Simulation summary

At the r2SCAN+rVV10 level, tetragonal Au2CoSnS4 (space group I-42m) shows a density of states within about 0.2 eV of the Fermi level of 0.605 states/eV per atom.

According to optB86b-vdW, tetragonal IrNi2MgB (space group P4/mmm) (in the IrNi2InB lattice) has a magnetic moment of 0.00 μB per atom.

At the r2SCAN meta-GGA level, trigonal CaRhO6Cl (space group P312) shows a volume of 11.6 Å³ per atom.

At the LDA+SOC level, hexagonal RuRh (space group P-6m2) shows a computed band gap of 0.00 eV.